formula & functional & remark & Ea from the adsorbed reactant [eV] \\
\hline
elementary step Ir(C2H4)* + * → Ir* + C2H4* on Ir(211) & RPBE//rev-vdW-DF2 & - & 0.84 \\
the reaction Mo(cyclo[CCHCHCHCHCH])* → Mo* + cyclo[CCHCHCHCHCH]* on Si-terminated hexagonal MoSi2(10-11) & r²SCAN+rVV10//rev-vdW-DF2 & the same calculation in rev-vdW-DF2 missed its lab check; the saddle has no imaginary mode on a rigid slab & 1.96 \\
decomposition of surface-bound CH3 to surface-bound CH2 and hydrogen adatom on W(110) & optB88-vdW//rev-vdW-DF2 & the same calculation in rev-vdW-DF2 missed its lab check & 0.60 \\
elementary step cyclo[C(CHCH2)CHCHCHCH]* → cyclo[C(CHCH)CHCHCHCH]* + H* on the Ru(10-11) surface & RPBE//rev-vdW-DF2 & - & 0.47 \\
the reaction Ta(NH2)Cl5* → Ta(NH)Cl5* + H* on N-terminated ε-TaN(10-11) & r²SCAN+rVV10//rev-vdW-DF2 & the same calculation in rev-vdW-DF2 missed its lab check & 0.47 \\
decomposition of SiFI* into SiF* and I* over Ni/Si-terminated NiSi(010) (lattice constants ordered b < a < c) & r²SCAN+rVV10//rev-vdW-DF2 & the same calculation in rev-vdW-DF2 missed its lab check & 0.32 \\
decomposition of surface-bound CH2OH to CHOH* and H* on Ru/Si-terminated CsCl-type RuSi (110) & RPBE//rev-vdW-DF2 & - & 0.63 \\
the reaction AlH2(N(CH3)3)* → AlH(N(CH3)3)* + H* on Al-terminated θ-CuAl2(001) & RPBE//rev-vdW-DF2 & the surface itself rearranges & 0.53 \\